ordered Ga0.25Al0.75P (No. 215), Au on the Al site, alloy with an ordered atomic arrangement by DFT-r2SCAN → r_min(Au–P), charge state q = +1 2.44 Å, displacement of Au from the lattice site in charge state +1 0.01 Å, r_min(Au–P), charge state q = -1 2.42 Å, displacement of Au from the lattice site in charge state -1 0.02 Å, r_min(Au–P), charge state q = -2 2.42 Å, displacement of Au from the lattice site in charge state -2 0.01 Å